{"formula": "CsAsSe2", "sg": "Cm", "xc": "HSE06", "total magnetic moment per atom [μ_B/atom]": 0.00}
{"formula": "CaLa2S4", "sg": "Cc", "xc": "r2SCAN+rVV10", "total magnetic moment per atom [μ_B/atom]": 0.00}
{"formula": "LuRh3B2", "sg": "P6/mmm", "xc": "PBE", "total magnetic moment per atom [μ_B/atom]": 0.00}
{"formula": "LaNi5H4", "sg": "P3m1", "xc": "r2SCAN", "total magnetic moment per atom [μ_B/atom]": 0.00}
{"formula": "LiSnSb2", "sg": "R-3m", "xc": "r2SCAN", "total magnetic moment per atom [μ_B/atom]": 0.00}
{"formula": "Sc2Ir5P2", "sg": "P4/mmm", "xc": "r2SCAN", "total magnetic moment per atom [μ_B/atom]": 0.00}
{"formula": "BaTb2ZnO5", "sg": "Pnma", "xc": "r2SCAN", "remark": "4f moments left out", "total magnetic moment per atom [μ_B/atom]": 0.00}
{"formula": "ScCoAl5", "sg": "P4/mmm", "xc": "r2SCAN", "total magnetic moment per atom [μ_B/atom]": 0.00}